Simulation summary

r²SCAN+rVV10 predicts that Te3Cl2 (space group P21/c) has a magnetic moment per atom of 0.00 Bohr magnetons per atom.
r²SCAN+rVV10 predicts that K3NbWO7 (space group Pnnm) has a magnetic moment per atom of 0.00 Bohr magnetons per atom.
r2SCAN predicts that body-centered orthorhombic BeH2 has a magnetic moment per atom of 0.00 Bohr magnetons per atom.
PBEsol gives RbLi2AcF6 (space group P4/mmm) a magnetic moment per atom of 0.00 Bohr magnetons per atom.
r2SCAN gives NaSr2Cu2I2 (space group P-6m2) a magnetic moment per atom of 0.00 Bohr magnetons per atom.
HSE06 gives pyrite-type SiP2 (space group Pa-3) a magnetic moment per atom of 0.00 Bohr magnetons per atom.
r²SCAN+rVV10 gives ScO(OH) (space group P63mc) a magnetic moment per atom of 0.00 Bohr magnetons per atom.
r²SCAN+rVV10 gives ThPb (space group I41/amd) a magnetic moment per atom of 0.00 Bohr magnetons per atom.
r2SCAN predicts that Pt5Al2B (space group I-42m) has a magnetic moment per atom of 0.00 Bohr magnetons per atom.
PBEsol predicts that ScReAl (space group Imma) has a magnetic moment per atom of 0.00 Bohr magnetons per atom.
r2SCAN gives NbAs (space group P-6m2) a magnetic moment per atom of 0.00 Bohr magnetons per atom.
r2SCAN predicts that Ti4RhAg (space group P4/mmm) has a magnetic moment per atom of 0.00 Bohr magnetons per atom.
r2SCAN gives YbAlSi (space group Cmcm) a magnetic moment per atom of 0.00 Bohr magnetons per atom.
r2SCAN predicts that ZrNb3 (space group Fm-3m) (remark: the magnetic order is undecided) has a magnetic moment per atom of 0.00 Bohr magnetons per atom.
r²SCAN+rVV10 predicts that CsBTeS (space group C2/m) has a magnetic moment per atom of 0.00 Bohr magnetons per atom.
r2SCAN predicts that TlBH4 (space group P4/nmm) has a magnetic moment per atom of 0.00 Bohr magnetons per atom.